DFT results

Crystal  Symmetry  Case  Functional  Remark  Result  lab value
Ag3Ir2Sc3  P-62m  -  MACE-MPA-0 (machine-learned potential)  -  shear modulus (Hill average) 36.73 GPa; Young's modulus (Hill average) 97.16 GPa; elastic constant C11 145.8 GPa; elastic constant C12 68.40 GPa; elastic constant C13 67.48 GPa; elastic constant C33 125.4 GPa  -
Hf3Co3GeSi2  P-6  -  PET-OMat-S (machine-learned potential)  -  shear modulus (Hill average) 87.19 GPa; Young's modulus (Hill average) 224.0 GPa; elastic constant C11 259.4 GPa; elastic constant C12 112.8 GPa; elastic constant C13 136.0 GPa; elastic constant C33 276.7 GPa  -
Co3Ni5  P4/mmm  -  MACE-MPA-0 (machine-learned potential)  -  shear modulus (Hill average) 109.8 GPa; Young's modulus (Hill average) 282.4 GPa; elastic constant C11 395.1 GPa; elastic constant C12 99.16 GPa; elastic constant C13 166.6 GPa; elastic constant C33 325.3 GPa  -
CdN3VZn  Cm  -  SevenNet-0+D3(BJ) (machine-learned potential)  -  shear modulus (Hill average) 31.26 GPa; Young's modulus (Hill average) 86.77 GPa; Poisson's ratio (Hill average) 0.388; longitudinal speed of sound in a polycrystal 5.390 km/s; transverse speed of sound in a polycrystal 2.305 km/s; elastic Debye temperature 332.1 K  -
Al4MgSr  P6/mmm  -  PET-OMat-S (machine-learned potential)  -  shear modulus (Hill average) 19.84 GPa; Young's modulus (Hill average) 51.51 GPa; Poisson's ratio (Hill average) 0.298; longitudinal speed of sound in a polycrystal 5.078 km/s; transverse speed of sound in a polycrystal 2.724 km/s; elastic Debye temperature 319.6 K  -
Ca2Ir2Al  Immm  -  MACE-MPA-0 (machine-learned potential)  -  shear modulus (Hill average) 40.33 GPa; Young's modulus (Hill average) 105.5 GPa; Poisson's ratio (Hill average) 0.308; longitudinal speed of sound in a polycrystal 4.294 km/s; transverse speed of sound in a polycrystal 2.263 km/s; elastic Debye temperature 274.2 K  -
Cr3NiP4  P-1  -  PET-OMat-S (machine-learned potential)  not the ground state  shear modulus (Hill average) 100.2 GPa; Young's modulus (Hill average) 245.5 GPa; highest zone-centre vibration of the computed cell 427.2 cm⁻¹; energy relative to the Pm order 15.30 meV/atom; Poisson's ratio (Hill average) 0.225; longitudinal speed of sound in a polycrystal 7.049 km/s  -
CdGeK2Te4  I-42m  -  MACE-MPA-0 (machine-learned potential)  -  shear modulus (Hill average) 6.30 GPa; Young's modulus (Hill average) 16.57 GPa; elastic constant C11 20.24 GPa; elastic constant C12 11.16 GPa; elastic constant C13 6.72 GPa; elastic constant C33 51.67 GPa  -
AuZn5  Amm2  -  PET-MAD-S 1.6 (machine-learned potential)  -  shear modulus (Hill average) 35.06 GPa; Young's modulus (Hill average) 92.97 GPa; energy relative to the Cmmm structure -3.54 meV/atom; Poisson's ratio (Hill average) 0.326; longitudinal speed of sound in a polycrystal 3.717 km/s; transverse speed of sound in a polycrystal 1.889 km/s  -
CuLaNiSi2  P4/nmm  -  SevenNet-0 (machine-learned potential)  -  shear modulus (Hill average) 35.66 GPa; Young's modulus (Hill average) 96.87 GPa; elastic constant C11 155.0 GPa; elastic constant C12 83.55 GPa; elastic constant C13 96.42 GPa; elastic constant C33 164.8 GPa  -
As3Be2SbSi2  C2  -  SevenNet-l3i5 (machine-learned potential)  -  shear modulus (Hill average) 32.84 GPa; Young's modulus (Hill average) 85.01 GPa; Poisson's ratio (Hill average) 0.294; longitudinal speed of sound in a polycrystal 5.155 km/s; transverse speed of sound in a polycrystal 2.783 km/s; elastic Debye temperature 337.4 K  -
In4GaSb5  I-4  -  SevenNet-l3i5+D3(BJ) (machine-learned potential)  -  shear modulus (Hill average) 12.80 GPa; Young's modulus (Hill average) 34.85 GPa; elastic constant C11 56.73 GPa; elastic constant C12 33.37 GPa; elastic constant C13 35.83 GPa; elastic constant C33 53.98 GPa  -
Ag3TeS3F  R3m  -  DFT-PBEsol  -  shear modulus (Hill average) 5.66 GPa; Young's modulus (Hill average) 16.25 GPa; elastic constant C11 61.33 GPa; elastic constant C12 34.86 GPa; elastic constant C13 35.48 GPa; elastic constant C33 44.63 GPa  -
Cu2SSiTe3Zn  Pc  -  PET-MAD-S 1.6+D3(BJ) (machine-learned potential)  -  shear modulus (Hill average) 27.15 GPa; Young's modulus (Hill average) 71.14 GPa; Poisson's ratio (Hill average) 0.310; longitudinal speed of sound in a polycrystal 4.218 km/s; transverse speed of sound in a polycrystal 2.213 km/s; elastic Debye temperature 256.2 K  -
Al2PtTa6  P-62m  -  MACE-MPA-0 (machine-learned potential)  -  shear modulus (Hill average) 57.23 GPa; Young's modulus (Hill average) 157.6 GPa; elastic constant C11 291.4 GPa; elastic constant C12 164.5 GPa; elastic constant C13 191.8 GPa; elastic constant C33 241.8 GPa  -
As2Mg2O8Sr  R-3  -  SevenNet-0 (machine-learned potential)  -  shear modulus (Hill average) 34.45 GPa; Young's modulus (Hill average) 84.87 GPa; elastic constant C11 158.4 GPa; elastic constant C12 64.06 GPa; elastic constant C13 26.75 GPa; elastic constant C33 41.88 GPa  -
Al2Ni3PdZr2  P3m1  -  EAM (force field)  -  shear modulus (Hill average) 19.55 GPa; Young's modulus (Hill average) 55.49 GPa; elastic constant C11 132.0 GPa; elastic constant C12 115.4 GPa; elastic constant C13 88.15 GPa; elastic constant C33 188.6 GPa  -
Ga4Mn3PdY2  P-4m2  -  PET-OMat-S (machine-learned potential)  -  shear modulus (Hill average) 25.13 GPa; Young's modulus (Hill average) 65.82 GPa; elastic constant C11 75.92 GPa; elastic constant C12 54.28 GPa; elastic constant C13 45.62 GPa; elastic constant C33 76.71 GPa  -
Pb3SnSe4  Cmmm  -  DFT-r2SCAN  -  shear modulus (Hill average) 30.12 GPa; Young's modulus (Hill average) 75.70 GPa; Poisson's ratio (Hill average) 0.257; longitudinal speed of sound in a polycrystal 3.486 km/s; transverse speed of sound in a polycrystal 1.995 km/s  -
C15 Pt2Pu  -  -  MACE-MPA-0 (machine-learned potential)  -  shear modulus (Hill average) 60.90 GPa; Young's modulus (Hill average) 161.9 GPa; elastic constant C11 220.6 GPa; elastic constant C12 127.2 GPa; elastic constant C44 72.75 GPa; Poisson's ratio (Hill average) 0.330  -
Ge3O4  Pbam  -  DFT-r2SCAN  -  shear modulus (Hill average) 35.46 GPa; Young's modulus (Hill average) 92.41 GPa; Poisson's ratio (Hill average) 0.303; longitudinal speed of sound in a polycrystal 4.936 km/s; transverse speed of sound in a polycrystal 2.624 km/s  -
AlIrRhTi  I-4m2  -  PET-MAD-S 1.6 (machine-learned potential)  -  shear modulus (Hill average) 90.10 GPa; Young's modulus (Hill average) 235.0 GPa; elastic constant C11 295.4 GPa; elastic constant C12 138.6 GPa; elastic constant C13 161.2 GPa; elastic constant C33 287.9 GPa  -
Co4Cu3  I4/mmm  in the Co4Pt3 lattice  EAM (force field)  -  shear modulus (Hill average) 29.54 GPa; Young's modulus (Hill average) 80.68 GPa; elastic constant C11 130.8 GPa; elastic constant C12 63.80 GPa; elastic constant C13 101.9 GPa; elastic constant C33 134.6 GPa  -
Mg5STe5Zn  P3m1  -  PET-OMat-S+D3(BJ) (machine-learned potential)  -  shear modulus (Hill average) 12.07 GPa; Young's modulus (Hill average) 32.96 GPa; elastic constant C11 57.43 GPa; elastic constant C12 34.20 GPa; elastic constant C13 29.23 GPa; elastic constant C33 67.35 GPa  -
Li2Pb2Se3  C2/m  in the Li2Sn2Se3 lattice  PET-MAD-S 1.6 (machine-learned potential)  -  shear modulus (Hill average) 17.11 GPa; Young's modulus (Hill average) 43.03 GPa; Poisson's ratio (Hill average) 0.257; longitudinal speed of sound in a polycrystal 2.866 km/s; transverse speed of sound in a polycrystal 1.638 km/s; elastic Debye temperature 186.0 K  -
Cs3RbSe2  Fmmm  -  SevenNet-0+D3(BJ) (machine-learned potential)  -  shear modulus (Hill average) 4.80 GPa; Young's modulus (Hill average) 12.91 GPa; highest zone-centre vibration of the computed cell 92.01 cm⁻¹; energy relative to the P-4m2 order -0.976 meV/atom; Poisson's ratio (Hill average) 0.344; longitudinal speed of sound in a polycrystal 2.330 km/s  -
titanium(IV) oxide  Fd-3m  -  BEEF-vdW  -  shear modulus (Hill average) 16.73 GPa; Young's modulus (Hill average) 47.20 GPa; Poisson's ratio (Hill average) 0.411; longitudinal speed of sound in a polycrystal 7.885 km/s; transverse speed of sound in a polycrystal 3.070 km/s  TiO2 (P42/mnm): Young's modulus = 273 GPa (density 4200 kg/m3, read from graph); TiO2 (phase not stated): shear modulus = 112 GPa (298 K, isotropic average from single-crystal elastic constants), Poisson's ratio = 0.28 (polycrystal, 298 K), longitudinal speed of sound = 9.26 km/s (298 K); TiO2 (rutile, P42/mnm): transverse speed of sound = 5.04 km/s (isotropic polycrystalline average)
Ir7Ga  Fm-3m  -  GFN1-xTB (tight binding)  -  shear modulus (Hill average) 124.3 GPa; Young's modulus (Hill average) 307.0 GPa; elastic constant C11 311.9 GPa; elastic constant C12 133.4 GPa; elastic constant C44 155.3 GPa; Poisson's ratio (Hill average) 0.235  -
BaBiAsO6  P312  -  DFT-r2SCAN  -  shear modulus (Hill average) 40.11 GPa; Young's modulus (Hill average) 105.5 GPa; elastic constant C11 198.8 GPa; elastic constant C12 101.4 GPa; elastic constant C13 50.62 GPa  -
As2In6N3P  P3m1  ordered P3m1 structure with 17% unlike-atom pairs  PET-MAD-S 1.6 (machine-learned potential)  -  shear modulus (Hill average) 33.47 GPa; Young's modulus (Hill average) 88.70 GPa; elastic constant C11 129.7 GPa; elastic constant C12 59.52 GPa; elastic constant C13 57.05 GPa; elastic constant C33 156.5 GPa  -
La2O5Se2Sn2  I4/mmm  -  MACE-MPA-0+D3(BJ) (machine-learned potential)  -  shear modulus (Hill average) 40.82 GPa; Young's modulus (Hill average) 104.9 GPa; elastic constant C11 147.7 GPa; elastic constant C12 40.85 GPa; elastic constant C13 58.06 GPa; elastic constant C33 123.8 GPa  -
B3Al4As6Sb  Imm2  -  PET-MAD-S 1.6 (machine-learned potential)  -  shear modulus (Hill average) 57.42 GPa; Young's modulus (Hill average) 140.2 GPa; Poisson's ratio (Hill average) 0.221; Vickers hardness (empirical estimate) 8.671 GPa; longitudinal speed of sound in a polycrystal 6.077 km/s; transverse speed of sound in a polycrystal 3.637 km/s  -